Calculated properties

| Formula | Symmetry | Case | Method | Remark | Result |
|---|---|---|---|---|---|
| Ti2CoAl3 | R-3m | at 8 GPa | HSE | without LO-TO splitting | highest zone-center phonon frequency 586 cm⁻¹ |
| Cd4Hg2Se4TeS | Cm | - | Stillinger-Weber (force field) | - | lowest optical phonon at the zone centre (negative if imaginary) 47.79 cm⁻¹ |